Computed values

With DFT (PBEsol), we obtain for the band of the O-H stretch of OH bonded to Hf (the lower in wavenumber of 2 such; one mode per cell) at the reacting site after the step Hf-O-H* + SiMe3(NMe2) → Hf-O-SiMe3* + HNMe2 (earlier: HfCl4 binds at O-H and loses Cl as HCl, then H2O replaces the grafted group's Cl with OH, releasing HCl (three times)) on hydroxylated α-cristobalite SiO2(101) (single silanols, 4.9 OH/nm²) (simulation cell of 1.6 nm²) (remark: another conformer than in r2SCAN+rVV10; the product may have lower forms) a mean bond length ⟨r⟩ of the stretching bonds of 0.972 Å.